DFT results

Al at the (114)[1-10] Σ9 STGB of fcc Rh, 0.82 solute atoms per nm² by DFT-PBEsol (remark: the same calculation in r2SCAN missed its lab check) → most negative segregation energy among the sites, from the most stable site in bulk Rh (negative = attractive) -0.19 eV